Calculated properties

r2SCAN+rVV10//rev-vdW-DF2 gives solid Fe(C6H4N)(C5H5) (C6H4N has SMILES [N-]=C=C1C=CC=C1) (molecular crystal, space group P212121, 4 formula units per primitive cell) (remark: the same calculation in rev-vdW-DF2 missed its lab check on differences between like compounds; melting and decomposition are ignored) a log10 vapour pressure (Pa) at 25 °C of -2.1, a log10 vapour pressure (Pa) at 50 °C of -0.8, a log10 vapour pressure (Pa) at 100 °C of 1.4, a log10 vapour pressure (Pa) at 150 °C of 3.0 and a sublimation temperature T_sub at a vapour pressure of 1 mmHg of 394 K.
PBE0-D4//rev-vdW-DF2 predicts that solid V(NMe2)4 (molecular solid, P-1, 4 f.u. per primitive cell) (remark: the same calculation in rev-vdW-DF2 missed its lab check on differences between like compounds; melting and decomposition are ignored; this method overstates metal-organics' vapor pressures, on average over tenfold) has a log10 vapour pressure (Pa) at -25 °C of 1.7 and a log10 vapour pressure (Pa) at 75 °C of 5.9.
r2SCAN+rVV10//rev-vdW-DF2 predicts that solid Re(C10H15)(CO)3 (C10H15 has SMILES CC1=C(C)CC(C)=C(C)[CH-]1) (hypothetical P21/c molecular crystal with 4 formula units in the primitive cell, packing taken from the Mn analog) (remark: the same calculation in rev-vdW-DF2 missed its lab check on differences between like compounds; melting and decomposition are ignored) has a log10 vapour pressure (Pa) at 25 °C of -1.9, a log10 vapour pressure (Pa) at 75 °C of 0.7, a log10 vapour pressure (Pa) at 125 °C of 2.5 and a sublimation temperature T_sub at a vapour pressure of 1 mmHg of 386 K.
PBE0-D4//rev-vdW-DF2 predicts that solid Ni(tBu-dad)2 (molecular crystal, space group P21/c) (remark: the same calculation in rev-vdW-DF2 missed its lab check on differences between like compounds; melting and decomposition are ignored; this method overstates metal-organics' vapor pressures, on average over tenfold) has a log10 vapour pressure (Pa) at 25 °C of -0.9, a log10 vapour pressure (Pa) at 125 °C of 3.5, a log10 vapour pressure (Pa) at 175 °C of 4.9, a log10 vapour pressure (Pa) at 225 °C of 6.1 and a sublimation temperature T_sub at a vapour pressure of 1 mmHg of 361 K.
r2SCAN-D4//rev-vdW-DF2 predicts that solid Au(C12H27P)(C6H9) (C12H27P has SMILES CC(C)(C)P(C(C)(C)C)C(C)(C)C, C6H9 has SMILES [C-]#CC(C)(C)C) (molecular crystal, P n a 2₁, 4 formula units in the unit cell) (remark: the same calculation in rev-vdW-DF2 missed its lab check on differences between like compounds; melting and decomposition are ignored; this method overstates metal-organics' vapor pressures, on average over tenfold; a very soft mode may overstate the entropy and pressure) has a log10 vapour pressure (Pa) at 25 °C of -5.0, a log10 vapour pressure (Pa) at 150 °C of 1.7, a log10 vapour pressure (Pa) at 200 °C of 3.4, a log10 vapour pressure (Pa) at 250 °C of 4.7 and a sublimation temperature T_sub at a vapour pressure of 1 mmHg of 435 K.
rev-vdW-DF2 gives solid Ti2(C6H15NSi)2(NMe2)4 (C6H15NSi has SMILES CC[Si]([N-2])(CC)CC) (molecular solid, P21/c, 2 f.u. per primitive cell) (remark: this method missed its lab check on differences between like compounds; melting and decomposition are ignored; this method overstates metal-organics' vapor pressures, on average over tenfold; this functional's sublimation energies depend on the pseudopotentials) a log10 vapour pressure (Pa) at 200 °C of 0.6.